First-principles data

DFT-r2SCAN gives Zn_Ga in ordered Ga₀.₂₅Al₀.₇₅P (space group #215) (an ordered alloy) a Bader charge of the Zn atom in charge state -1 of 0.66 e.